{"formula": "β-SiC", "case": "carbon-vacancy-assisted migration of carbon-site nitrogen, path: the lowest for long-range travel, charge +2", "xc": "PBEsol", "remark": "a rival form or path lies close; the pair may not be bound; not checked against measurements", "lowest principal value of the elastic dipole difference, saddle point minus orientation-averaged ground state (positive = expansive) [eV]": -11.4, "intermediate principal component of the activation elastic dipole, saddle point minus orientation-averaged ground state (positive if it expands the crystal) [eV]": -5.5, "maximum eigenvalue of the elastic dipole difference P_saddle − ⟨Pgs⟩, with ⟨ ⟩ the average over orientations (positive = expansive) [eV]": 23.5}
{"formula": "o-HfO2", "sg": "Pca21", "case": "interstitial silicon diffusion, path: the lowest for long-range travel along one line, charge +4", "xc": "PBEsol", "remark": "a rival form or path lies close; not checked against measurements", "lowest principal value of the elastic dipole difference, saddle point minus orientation-averaged ground state (positive = expansive) [eV]": -16.5, "intermediate principal component of the activation elastic dipole, saddle point minus orientation-averaged ground state (positive if it expands the crystal) [eV]": -3.7, "maximum eigenvalue of the elastic dipole difference P_saddle − ⟨Pgs⟩, with ⟨ ⟩ the average over orientations (positive = expansive) [eV]": 11.2}